First-principles data

Formula; Symmetry; Case; Functional; Calculated bandgap energy [eV]
VMo4GeSi2; I4/mcm; (101) surface, 4.3 Å film; PBEsol; 0.0
(10-10)-oriented Zn3RhCa2 surface; P63/mmc; 9.2 Å thin film; HSE06; 0.0